Q: What does HSE06 hybrid DFT give for monoclinic HfO2, space group P21/c, with La on 6.25% and Ta on 6.25% of cation sites (σ = 0, single SQS configuration, Hf28La2Ta2O64)?
A: The εr^S (static, mean) is 18.8, the smallest principal static relative permittivity, strain-clamped is 15.5, the intermediate principal static κ at fixed strain is 19.4 and the largest principal static dielectric constant at fixed strain is 21.5.

Q: What does r²SCAN+rVV10//rev-vdW-DF2 give for the surface reaction CH3(ads) + O(ads) → CH2(ads) + OH(ads) on Rh(111) (remark: the same calculation in rev-vdW-DF2 missed its lab check; the slab's lower magnetic state isn't used)?
A: The Ea relative to separately adsorbed reactants is 1.38 eV.

Task: estimate the HSE06 on r²SCAN+rVV10 geometries result for wurtzite Al0.67Sc0.33N doped with 33.3% Ga on the cation sites (zero stress, one Sc16Al16Ga16N48 SQS supercell, best unconstrained minimum-energy path found for switching 48 f.u.).
Answer: computed energy band gap (at the transition state) 3.83 eV

Q: What does DFT (PBEsol) give for a 3-atom W cluster on bare Si(100), with buckled dimers (p(2×2)) (lowest form found, unreacted with the surface) (remark: the same calculation in r2SCAN+rVV10 missed its lab check; may include a change of the surface itself; an atom lies within the surface; rests on an intact structure that is metastable against reacting with the surface; a cluster reacted with the surface in this method; the flat form isn't level)?
A: The detachment energy of one atom to an isolated adatom is 1.17 eV.

Task: estimate the HSE06 hybrid DFT result for a F_O-Vac_O pair in ZrHfO4 (Pc) (alloy with ordered site occupancies, energetically preferred defect structure taken separately for each charge) (remark: not checked against measurements).
Answer: ΔE^f (q = +1, EF = Ev, hydrostatic, ΔV/V0 = -1.5%) -30 meV, ΔE^f (q = +1, EF = Ev, hydrostatic, ΔV/V0 = +1.5%) 17 meV, change in defect formation energy at -2% biaxial strain in the (001) plane for charge state +1, with the Fermi level at the VBM -16 meV, change in defect formation energy at +2% biaxial strain in the (001) plane for charge state +1, with the Fermi level at the VBM -52 meV, formation energy change ΔE_form at the VBM for defect charge +1 (uniaxial stress ∥ [100], -1% strain) 16 meV and formation energy change ΔE_form at the VBM for defect charge +1 (uniaxial stress ∥ [100], +1% strain) -20 meV

Task: estimate the HSE06 hybrid DFT result for AlTaNi2 (Fm-3m) (remark: not checked against measurements; the lattice has imaginary phonons at 295 K in one or more functionals).
Answer: SF, summed over both spins 23.2 Å⁻², ⟨vF⟩ 5.75 ×10⁵ m/s and electronic density of states at the Fermi energy, N(EF) 0.337 states/(eV atom)

Task: estimate the PBEsol + defect scattering theory result for Ge on Si's site in WSi2 (I4/mmm) (remark: not checked against measurements; only the initial slope, as a whole at.% may add far less; may not be converged with the cell's size).
Answer: orientationally averaged specific residual resistivity (dilute limit) 0.159 μΩ cm per at.%

Q: What does ωB97M-V//ωB97X-D3(BJ) give for gaseous NiO2 (name: nickel dioxide) (remark: a ground state's spin is unsure)?
A: The O 2p contribution to the orbital occupied by the extra electron at the optimized anion geometry is 90 %, the Ni 3d contribution to the orbital occupied by the extra electron at the optimized anion geometry is 8 % and the r_rms of the extra electron's orbital in the relaxed anion is 1.1 Å.